| compound | system | functional | remark | initial-state part of the C 1s shift (relative to C bonded to 2 H, N and C in gaseous SiMe3(NEt2), after adding the adsorbate-free surface's work function) [eV] |
|---|---|---|---|---|
| (0001) surface of ruthenium with every fcc hollow occupied by one hydrogen atom | C atom (in C7H20NSi, which has no bond to the surface; bonded to 2 H, C and N; one of 2 alike) of reacted SiMe3(NEt2) (turned into C7H20NSi (with H from the slab, with no bond to the surface)), surface coverage 0.99 nm⁻² | r2SCAN ΔSCF on r2SCAN+rVV10 geometries | not checked against measurements; other products may be lower | 2.71 |